First-principles data

At the r2SCAN+U level, monoclinic CuV2O6 (10-1) (No. 15) (on: cation) shows a H2O adsorption energy at a metal or metalloid cation site of -1.06 eV, a NH3 adsorption energy at a metal or metalloid cation site of -1.56 eV and an E_ads(H2O) − E_ads(NH3) on a metal or metalloid ion of 0.49 eV.
According to r2SCAN+U, scaled to measurement, diopside (CaMgSi2O6) (C2/c) has a r2SCAN+U-derived photon energy of Mn(II) emission of 1.81 eV.
According to r2SCAN, the (001) surface of Os4ZnAl6Ge (P2) has a work function of 4.49 eV.
According to r2SCAN+rVV10, tetragonal In4SnBi4 (No. 87) has a net magnetization of 0.00 μ_B/atom.
At the DD-r2SCANH with spin-orbit coupling level, monoclinic Ge2Ta2O9 (No. 15) shows a calculated band gap E_g of 5.02 eV.
According to HSE06, triclinic Na4W5S20 (No. 1) has a calculated band gap E_g of 1.63 eV.
At the r2SCAN level, orthorhombic Sr4NiWO8 (No. 65) shows a calculated smallest direct gap of 2.09 eV.
At the r2SCAN level, cubic NbFeBeAl (110) (No. 216) (no spin) shows a work function of 4.54 eV.